- AgAsCu2Te4 (102) surface in I-42m, tetragonal: r2SCAN+rVV10 adsorption energy of H by the try's functional -0.12 eV